isolated neutral S–I atom pair, lowest electronic state found by scalar-relativistic r2SCAN => HOMO eigenvalue at an interatomic distance of 2 Å -5.18 eV, HOMO eigenvalue at an interatomic distance of 2.2 Å -5.57 eV
isolated neutral Ne–Pt atom pair, lowest electronic state found by scalar-relativistic r2SCAN => HOMO eigenvalue at an interatomic distance of 0.6 Å -5.95 eV, HOMO eigenvalue at an interatomic distance of 0.7 Å -5.58 eV, HOMO eigenvalue at an interatomic distance of 0.8 Å -4.86 eV, HOMO eigenvalue at an interatomic distance of 0.9 Å -4.13 eV, HOMO eigenvalue at an interatomic distance of 1 Å -3.74 eV, HOMO eigenvalue at an interatomic distance of 1.1 Å -3.98 eV